First-principles data

Ga4Al2P3Sb3 (space group Pmm2)
functional: MACE-MPA-0+D3(BJ) (machine-learned potential)
compression modulus: 71 GPa

GePb6C (space group Pm)
functional: SCAN
density of states N(E) averaged over approximately EF ± 0.2 eV: 0.428 states/eV per atom

InFe2GaO6 (space group P-3m1)
functional: PBE
unit-cell parameter a: 3.288 Å
unit-cell edge length c: 12.20 Å
D_calc: 5.704 g/cm3
average distance from each atom to its closest neighbor: 2.002 Å
d_min(Ga–first shell): 2.116 Å
distance from gallium to the furthest atom in its first coordination sphere: 2.116 Å

MgZr2N3Br (space group P4/mmm)
functional: PBEsol
compression modulus: 147 GPa